Calculated properties

| formula | space group | method | net magnetic moment [μB/atom] |
|---|---|---|---|
| Pt3Ag2Au3B | P-62m | r2SCAN | 0.0 |